First-principles data

Compound, Space group, Theory, n, Birefringence Δn, observed
WMoO6, "P-1, no. 2", "r2SCAN+U, of the electrons alone, at long wavelengths", 2.319, 0.375, -
Lu2WO6, P2/c, "r2SCANh, of the electrons alone, at long wavelengths", 2.100, 0.094, -
Fe2MoO6, "Pbcn, no. 60", "PBEsol+U, on the structure from r2SCAN+U, of the electrons alone, at long wavelengths", 3.070, 0.197, -
Hf2TiNb3O9N3, "P21, no. 4", "HSE06, of the electrons alone, at long wavelengths", 2.509, 0.147, -
Rb4Mn3ZrO2F10, "P4/mmm, no. 123", "PBEsol+U, of the electrons alone, at long wavelengths", 1.686, 0.110, -
Ba3Si6O7(CN2)2N4, "P1, no. 1", "PBE0, of the electrons alone, at long wavelengths", 1.725, 0.146, -
Rb2Ba2FeNb3O12, R3m, "PBEsol+U, of the electrons alone, at long wavelengths", 2.496, 0.006, -
Rb4Re2O9, P1, "r2SCAN, of the electrons alone, at long wavelengths", 1.609, 0.035, -
NbMoO4, "I41md, no. 109", "HSE06, on the structure from r2SCAN+U, of the electrons alone, at long wavelengths", 2.631, 0.117, -
La4InAl3N8, "P3121, no. 152", "HSE06, of the electrons alone, at long wavelengths", 2.450, 0.030, -
Zn2Si5O12, "P212121, no. 19", "r2SCAN, of the electrons alone, at long wavelengths", 1.573, 0.016, -
La2Gd2Cu2TiO10, "P21/c, no. 14", "HSE06, on the structure from r2SCAN+U, of the electrons alone, at long wavelengths", 2.210, 0.147, -
LiNbO3-type nickel titanium trioxide, -, "HSE06, on the structure from r2SCAN, of the electrons alone, at long wavelengths", 2.289, 0.136, -
Na2AgAuSe2, C2/m, "r2SCAN, of the electrons alone, at long wavelengths", 2.196, 0.543, -
AgSi2As3, "Cmc21, no. 36", "HSE06+D3, of the electrons alone, at long wavelengths", 3.493, 0.189, -
MnTi2O5, "Cmcm, no. 63", "HSE06, on the structure from r2SCAN+U, of the electrons alone, at long wavelengths", 2.188, 0.114, -
Bi2Ti2O7 (bismuth pyrotitanate), "Cc, no. 9", "r2SCANh, of the electrons alone, at long wavelengths", 2.460, 0.050, -
Ge2As2S7, "Fdd2, no. 43", "r2SCAN, of the electrons alone, at long wavelengths", 1.900, 0.312, -
Ruddlesden-Popper dicalcium manganate, "I41/acd, no. 142", "HSE06, on the structure from r2SCAN+U, of the electrons alone, at long wavelengths", 2.216, 0.046, -
α-copper(II) niobate, -, "HSE06, on the structure from r2SCAN+U, of the electrons alone, at long wavelengths", 2.230, 0.169, -
Ba2Gd2Cu2Ti2O11, "Pmc21, no. 26", "HSE06, on the structure from r2SCAN+U, of the electrons alone, at long wavelengths", 2.203, 0.129, -
TiV2O7, "C2, no. 5", "r2SCAN+U, of the electrons alone, at long wavelengths", 2.502, 0.319, -
NaBO2 (sodium metaborate), "R-3c, no. 167", "r2SCAN, of the electrons alone, at long wavelengths", 1.541, 0.109, "refractive index = 1.57 (at 589 nm, middle principal value)"
Na14Cu7Ti5Sn2O28, "C2/m, no. 12", "HSE06, on the structure from r2SCAN+U, of the electrons alone, at long wavelengths", 1.973, 0.406, -
Al2CrV3O12, "C2/m, no. 12", "HSE06, on the structure from r2SCAN+U, of the electrons alone, at long wavelengths", 2.187, 0.179, -
KUS3, "Pnma, no. 62", "PBEsol+U, on the structure from r2SCAN, of the electrons alone, at long wavelengths", 2.961, 0.032, -
MoSb2O6, "Aea2, no. 41", "r2SCAN, of the electrons alone, at long wavelengths", 2.371, 0.188, -
CsZr2Ti3NbO13, "P-1, no. 2", "r2SCANh, of the electrons alone, at long wavelengths", 1.822, 0.390, -
Ba3Be4Si4B4O21, "P21, no. 4", "r2SCAN, of the electrons alone, at long wavelengths", 1.729, 0.009, -
K7NaNb8O16F16, "Pm, no. 6", "r2SCANh, of the electrons alone, at long wavelengths", 1.748, 0.395, -
CaDyTiNbO4N2, Pc, "r2SCAN, of the electrons alone, at long wavelengths", 2.669, 0.526, -
FeTi4Ge2TaO16, "C2/m, no. 12", "PBEsol+U, on the structure from r2SCAN+U, of the electrons alone, at long wavelengths", 2.583, 0.285, -